Within GGA-PBEsol, In$_{2}$Ga$_{2}$NSb$_{3}$ in Pmm2, no. 25 is found to have a formation energy of 0.09 eV per atom.
In$_{4}$Sb$_{3}$N in P$\bar{4}$3m, no. 215 was studied in LDA, where its formation energy equals 0.04 eV per atom.
Ag$_{2}$GeSeTe in P2$_{1}$/m, no. 11 was studied in vdW-DF-cx (remark: doubtful: it includes the strain energy of another functional's geometry), where its formation energy equals -0.01 eV per atom.
YScGe$_{2}$ in Amm2, no. 38 was studied in HSE06 (remark: doubtful: it includes the strain energy of another functional's geometry), where its formation energy equals -0.92 eV per atom.
PNSe in P3$_{2}$, no. 145 was studied in HSE06 (remark: doubtful: it includes the strain energy of another functional's geometry), where its formation energy equals 0.05 eV per atom.
Sn$_{2}$HfSiO$_{8}$ in C2/m, no. 12 was studied in LDA, where its formation energy equals -2.68 eV per atom.
Within r2SCAN+SOC, ordered Sn$_{0.6}$Ge$_{0.4}$ in Imm2, no. 44 is found to have a formation energy of 0.06 eV per atom.
ordered Na$_{0.5}$Li$_{1.5}$SrS$_{2}$ in Cm, no. 8 was studied in LDA (remark: doubtful: it includes the strain energy of another functional's geometry), where its formation energy equals -1.71 eV per atom.
Mn$_{2}$RuAl$_{2}$Ga in I4mm, no. 107 was studied in PET-OMat-S (machine-learned potential), where its formation energy equals -0.32 eV per atom.
Ti2Ru3PtAl2 in I-4m2 was studied in vdW-DF3-opt1, where its formation energy equals -0.89 eV per atom.
Within SOGGA, ordered Hg$_{0.5}$Zn$_{0.5}$SnSe$_{2}$ in C2/m, no. 12 is found to have a formation energy of -0.34 eV per atom.
Ca2PdSi in Amm2 was studied in OFR2, where its formation energy equals -0.62 eV per atom.
TaCoAl in Imma was studied in r²SCAN, where its formation energy equals -0.35 eV per atom.
Ti4Bi2Sb5As in Amm2 was studied in r²SCAN, where its formation energy equals -0.35 eV per atom.
Within r2SCAN+D4, ordered Cd$_{0.6}$Hg$_{0.4}$S$_{0.8}$Te$_{0.2}$ in Imm2, no. 44 is found to have a formation energy of -0.56 eV per atom.
In$_{4}$Ga$_{3}$P$_{3}$As$_{4}$ in R3m, no. 160 was studied in r²SCAN, where its formation energy equals -0.39 eV per atom.
Within r²SCAN, Cd$_{2}$OTe in Pnma, no. 62 is found to have a formation energy of -0.74 eV per atom.
Within GGA-PBEsol, Ti$_{2}$Sn in I4/mmm, no. 139 is found to have a formation energy of -0.39 eV per atom.
CsRbAuI in F$\bar{4}$3m, no. 216 was studied in PET-MAD-S 1.6+D3(BJ) (machine-learned potential), where its formation energy equals -1.10 eV per atom.
ordered Mg$_{0.25}$Zn$_{0.75}$Se$_{0.5}$S$_{0.25}$Te$_{0.25}$ in Cm, no. 8 was studied in GGA-PBEsol, where its formation energy equals -0.73 eV per atom.
Within PET-OMAD-S (machine-learned potential), rock-salt ScN in Fm-3m is found to have a formation energy of -2.11 eV per atom. When it is measured, the formation enthalpy is -75 kcal/mol (298 K).
Within r2SCAN+rVV10, Li2CaSe2 in P-3m1 is found to have a formation energy of -1.80 eV per atom.
RhCu$_{2}$In in I$\bar{4}$m2, no. 119 was studied in r²SCAN, where its formation energy equals -0.15 eV per atom.
TiAl$_{2}$ in P2/m, no. 10 was studied in HSE06 (remark: doubtful: it includes the strain energy of another functional's geometry), where its formation energy equals -0.36 eV per atom.
Within AM05, ZrMoGe$_{2}$Si$_{2}$ in C2/m, no. 12 (remark: doubtful: it includes the strain energy of another functional's geometry) is found to have a formation energy of -0.42 eV per atom.
beta-TeO$_{3}$ was studied in WC, where its formation energy equals -0.93 eV per atom. In the lab, it shows a formation enthalpy of -348 kJ/mol, or -0.902 eV/atom (298 K).
Pb4CdTe5 in I4/m was studied in BEEF-vdW, where its formation energy equals -0.39 eV per atom.
NbS$_{2}$Cl$_{2}$ in C2/m, no. 12 was studied in rVV10, where its formation energy equals -1.22 eV per atom.
Ta$_{3}$Ge$_{2}$Sn in P3m1, no. 156 was studied in PET-OMat-S (machine-learned potential), where its formation energy equals 0.41 eV per atom.
Within MACE-MPA-0 (machine-learned potential), V$_{2}$MoZn in P4/nmm, no. 129 is found to have a formation energy of -0.03 eV per atom.
Lu2RuP in Amm2 was studied in GGA-PBEsol, where its formation energy equals -0.93 eV per atom.
Within HSE06, BaCaGa in P4/nmm, no. 129 is found to have a formation energy of -0.30 eV per atom.